[r2SCAN] trigonal HfCu2P2 (P-3m1): density = 8.03 g/cm³, cohesive energy = 4.90 eV/atom, states at Fermi level = 0.103 per eV per atom
[r²SCAN, of the electrons alone] PbS (Cmcm): birefringence = 0.662, refractive index = 3.478; vs observed: PbS (Fm-3m): refractive index 4.19 (at 6000 nm)
[r2SCAN] cubic double perovskite Ba2YIrO6: density = 7.42 g/cm³, energy above competing phases = -54 meV/atom, cohesive energy = 5.87 eV/atom, states at Fermi level = 0.30 per eV per atom
[r2SCAN] pyrite-type PtP2 (Pa-3): depth of absorption at 30.4 nm by TDDFT = 24.6 nm, depth of absorption at 58.4 nm by TDDFT = 9.0 nm, reflectance at 30.4 nm by TDDFT = 0.71 %, reflectance at 58.4 nm by TDDFT = 27.7 %
[r²SCAN+rVV10] rhombohedral KYTe2 (R-3m): volume = 35 Å³/atom
[r2SCAN] tetragonal LiBe2GaS4 (I-4): formation energy = -1.2 eV/atom
[r2SCAN] filled skutterudite EuRu4P12: density = 5.87 g/cm³, energy above competing phases = -5 meV/atom, cohesive energy = 4.72 eV/atom, states at Fermi level = 0.21 per eV per atom
[r2SCAN] tetragonal LiOH (P4/nmm): mean electron effective mass = 0.69 m_e
[r2SCAN] Cs3CrN3 (C2/m): formation energy = -0.4 eV/atom
[HSE06] sulvanite-type Cu3TaS4: calculated band gap = 2.9 eV; vs observed: band gap 2.75 eV (sulvanite)
[r2SCAN] MoMn (Pm-3m): density = 8.82 g/cm³, energy above competing phases = 226 meV/atom, cohesive energy = 4.20 eV/atom, states at Fermi level = 1.09 per eV per atom
[r²SCAN, harmonic] rhombohedral Ca3CoScO6 (R-3c): ratio of the lowest phonon gap's upper edge to its lower (1 if there is no gap) by r2SCAN = 1, top of the phonon spectrum by r2SCAN = 670 cm⁻¹, lowest optical phonon at Γ (negative if imaginary) by r2SCAN = 165 cm⁻¹, mean frequency of Ca's vibrations by r2SCAN = 226 cm⁻¹, root-mean-square displacement of Ca along one axis at 298 K by r2SCAN = 0.072 Å, root-mean-square displacement of Ca along one axis at 0 K by r2SCAN = 0.0452 Å